Calculated properties

formula & case & functional & result \\
\hline
bimolecular gas-phase exchange NbI5 + SiH(CH3)3 → NbHI4 + SiI(CH3)3 & - & ωB97M-V//ωB97X-D3(BJ) & transmission coefficient κ (Eckart tunneling, highest TS, 100 °C) 1; transmission coefficient κ (Eckart tunneling, highest TS, 200 °C) 1; transmission coefficient κ (Eckart tunneling, highest TS, 300 °C) 1; transmission coefficient κ (Eckart tunneling, highest TS, 400 °C) 1 \\
the gas-phase protolysis In(CH3)3 + H2O2 → In(CH3)2(OOH) + CH4 & - & ωB97M-V//ωB97X-D3(BJ) & transmission coefficient κ (Eckart tunneling, highest TS, 100 °C) 2.7; transmission coefficient κ (Eckart tunneling, highest TS, 200 °C) 1.8; transmission coefficient κ (Eckart tunneling, highest TS, 300 °C) 1.5; transmission coefficient κ (Eckart tunneling, highest TS, 400 °C) 1.4 \\
gas-phase oxidative addition WCp2 + Cl2 → WCp2Cl2 & - & ωB97M-V//ωB97X-D3(BJ) & κ_Eck (highest-energy TS, triplet channel, 100 °C) 1; κ_Eck (highest-energy TS, triplet channel, 200 °C) 1; κ_Eck (highest-energy TS, triplet channel, 300 °C) 1; κ_Eck (highest-energy TS, triplet channel, 400 °C) 1 \\
bimolecular gas-phase exchange SiHCl3 + SiF4 → SiCl3F + SiHF3 & - & ωB97M-V//ωB97X-D3(BJ) & transmission coefficient κ (Eckart tunneling, highest TS, 100 °C) 1; transmission coefficient κ (Eckart tunneling, highest TS, 200 °C) 1; transmission coefficient κ (Eckart tunneling, highest TS, 300 °C) 1; transmission coefficient κ (Eckart tunneling, highest TS, 400 °C) 1 \\
gas-phase reaction MoH3Cl + H2 → MoH4 + HCl & - & ωB97M-V//ωB97X-D3(BJ) & transmission coefficient κ (Eckart tunneling, highest TS, 100 °C) 1; transmission coefficient κ (Eckart tunneling, highest TS, 200 °C) 1; transmission coefficient κ (Eckart tunneling, highest TS, 300 °C) 1; transmission coefficient κ (Eckart tunneling, highest TS, 400 °C) 1 \\
the gas-phase protolysis Co(CH2CHCH2)(CO)3 + (CH3)3CNH2 → Co((CH3)3CNH)(CO)3 + CH3CHCH2 & - & ωB97M-V//ωB97X-D3(BJ) & κ_Eck (highest-energy TS, triplet channel, 100 °C) 7.3; κ_Eck (highest-energy TS, triplet channel, 200 °C) 3; κ_Eck (highest-energy TS, triplet channel, 300 °C) 2; κ_Eck (highest-energy TS, triplet channel, 400 °C) 1.7 \\
gas-phase reaction Rh(Me-amd)(CO)2 + CH3 → Rh(CH3NC(CH3)NCH2)(CO)2 + CH4 & Me-amd: N,N'-dimethylacetamidinate & ωB97M-V//ωB97X-D3(BJ) & transmission coefficient κ (Eckart tunneling, highest TS, 100 °C) 5.1; transmission coefficient κ (Eckart tunneling, highest TS, 200 °C) 2.7; transmission coefficient κ (Eckart tunneling, highest TS, 300 °C) 1.9; transmission coefficient κ (Eckart tunneling, highest TS, 400 °C) 1.6 \\
gas-phase reaction SiH3CH3 + H2 → SiH4 + CH4 & - & ωB97M-V//ωB97X-D3(BJ) & transmission coefficient κ (Eckart tunneling, highest TS, 100 °C) 23; transmission coefficient κ (Eckart tunneling, highest TS, 200 °C) 4.1; transmission coefficient κ (Eckart tunneling, highest TS, 300 °C) 2.4; transmission coefficient κ (Eckart tunneling, highest TS, 400 °C) 1.8 \\
the gas-phase ligand exchange SiH2Cl2 + SiH4 → SiH3Cl + SiH3Cl & - & ωB97M-V//ωB97X-D3(BJ) & transmission coefficient κ (Eckart tunneling, highest TS, 100 °C) 1; transmission coefficient κ (Eckart tunneling, highest TS, 200 °C) 1; transmission coefficient κ (Eckart tunneling, highest TS, 300 °C) 1; transmission coefficient κ (Eckart tunneling, highest TS, 400 °C) 1 \\
gas-phase silylation Rh(hfac)(CO)2 + SiHCl3 → Rh(SiCl3)(CO)2 + Hhfac & Hhfac: hexafluoroacetylacetone (enol), hfac: hexafluoroacetylacetonate & ωB97M-V//ωB97X-D3(BJ) & transmission coefficient κ (Eckart tunneling, highest TS, 100 °C) 1; transmission coefficient κ (Eckart tunneling, highest TS, 200 °C) 1; transmission coefficient κ (Eckart tunneling, highest TS, 300 °C) 1; transmission coefficient κ (Eckart tunneling, highest TS, 400 °C) 1 \\
bimolecular gas-phase exchange MoOF4 + SiH2I2 → MoOF3I + SiH2FI & - & ωB97M-V//ωB97X-D3(BJ) & transmission coefficient κ (Eckart tunneling, highest TS, 100 °C) 1; transmission coefficient κ (Eckart tunneling, highest TS, 200 °C) 1; transmission coefficient κ (Eckart tunneling, highest TS, 300 °C) 1; transmission coefficient κ (Eckart tunneling, highest TS, 400 °C) 1 \\
bimolecular gas-phase exchange TiHBr3 + SiH4 → TiH2Br2 + SiH3Br & - & ωB97M-V//ωB97X-D3(BJ) & transmission coefficient κ (Eckart tunneling, highest TS, 100 °C) 1; transmission coefficient κ (Eckart tunneling, highest TS, 200 °C) 1; transmission coefficient κ (Eckart tunneling, highest TS, 300 °C) 1; transmission coefficient κ (Eckart tunneling, highest TS, 400 °C) 1 \\
the gas-phase abstraction Sb(N(CH3)2)3 + NH2 → Sb(CH3NCH2)(N(CH3)2)2 + NH3 & - & ωB97M-V//ωB97X-D3(BJ) & transmission coefficient κ (Eckart tunneling, highest TS, 100 °C) 1.6; transmission coefficient κ (Eckart tunneling, highest TS, 200 °C) 1.3; transmission coefficient κ (Eckart tunneling, highest TS, 300 °C) 1.2; transmission coefficient κ (Eckart tunneling, highest TS, 400 °C) 1.2 \\
bimolecular gas-phase exchange Al(CH3)2Cl + GeH4 → AlH(CH3)Cl + GeH3CH3 & - & ωB97M-V//ωB97X-D3(BJ) & transmission coefficient κ (Eckart tunneling, highest TS, 100 °C) 1.1; transmission coefficient κ (Eckart tunneling, highest TS, 200 °C) 1.1; transmission coefficient κ (Eckart tunneling, highest TS, 300 °C) 1; transmission coefficient κ (Eckart tunneling, highest TS, 400 °C) 1 \\
gas-phase reaction HfF3I + HI → HfF2I2 + HF & - & ωB97M-V//ωB97X-D3(BJ) & transmission coefficient κ (Eckart tunneling, highest TS, 100 °C) 1; transmission coefficient κ (Eckart tunneling, highest TS, 200 °C) 1; transmission coefficient κ (Eckart tunneling, highest TS, 300 °C) 1; transmission coefficient κ (Eckart tunneling, highest TS, 400 °C) 1 \\
Ir(acac)(cod) + H2O2 → Ir(OOH)(cod) + Hacac (gas phase) & Hacac: acetylacetone (enol), acac: acetylacetonate, cod: 1,5-cyclooctadiene & ωB97M-V//ωB97X-D3(BJ) & transmission coefficient κ (Eckart tunneling, highest TS, 100 °C) 1; transmission coefficient κ (Eckart tunneling, highest TS, 200 °C) 1; transmission coefficient κ (Eckart tunneling, highest TS, 300 °C) 1; transmission coefficient κ (Eckart tunneling, highest TS, 400 °C) 1 \\